Computed values

We ran DFT-r2SCAN on LiRhH3 (Pm-3m) and found that its reflectance (λ = 450 nm) is 54 %, its reflectance (λ = 550 nm) is 41 %, its reflectance (λ = 633 nm) is 57 % and its reflectance (λ = 650 nm) is 61 %.

When the calcium lanthanum scandium selenide Ca2LaScSe4 (P2/m) is calculated with r2SCAN+rVV10, the Ca 3d partial density of states at the Fermi level per eV per Ca atom is 0.27, the La 5d partial density of states at the Fermi level per eV per La atom is 0.89, the La 4f partial density of states at the Fermi level per eV per La atom is 0.16, the Sc 3d partial density of states at the Fermi level per eV per Sc atom is 1.70 and the Se 4p partial density of states at the Fermi level per eV per Se atom is 0.061.